crystal, symmetry, case, method, remark, result
diamond cubic Si, Fd-3m, "C-Au pair (Cᵢ–Au_Si), charge 0, spin 3/2, about Cs symmetry, nucleus: Si with 4 Si at 2.34 to 2.36 Å, 3.2 Å from the atom with the most spin, mean of 2 alike", r2SCAN on HSE06 geometries, a state with opposed spins is lower; the ground state is unsure, Voronoi atomic spin population ρ 0.035 electrons
monoclinic HfO2, P21/c, "interstitial Ta, charge 0, spin 1/2, about C1 symmetry, nucleus: Hf with 7 O at 2.12 to 2.26 Å and 1 Ta at 2.64 Å, 2.64 Å from the atom with the most spin", HSE06, -, Voronoi atomic spin population ρ 0.203 electrons; atomic s spin population ρs (PAW sphere) 0.003 electrons; p-projected spin magnetization within the atom's PAW sphere 0.006 electrons; Nd↑ − Nd↓ in the atom's PAW sphere 0.156 electrons
4H-SiC, P6₃mc, "Cl atom occupying a C lattice site (Cl_C), 4H polytype, charge +2, spin 1/2, on the hexagonal site of C, about Cs symmetry, nucleus: Si with 4 C at 1.87 to 1.90 Å, 3.15 Å from the atom with the most spin, mean of 2 alike", HSE06, -, Voronoi atomic spin population ρ 0.014 electrons; atomic s spin population ρs (PAW sphere) 0.002 electrons; p-projected spin magnetization within the atom's PAW sphere 0.004 electrons; Nd↑ − Nd↓ in the atom's PAW sphere 0.002 electrons
beta-Si3N4, P63/m, "interstitial Ti, charge +2, spin 1, about S6 symmetry, nucleus: Si with 4 N at 1.72 to 1.75 Å, 4.54 Å from the atom with the most spin, mean of 6 alike", HSE06, -, Voronoi atomic spin population ρ 0.001 electrons
α-quartz SiO2, P3221, "Zr on Si's site next to interstitial O, charge +2, spin 1, about C1 symmetry, nucleus: Si with 4 O at 1.56 to 1.91 Å, 2.76 Å from the atom with the most spin", PBEsol on HSE06 geometries, -, Voronoi atomic spin population ρ 0.025 electrons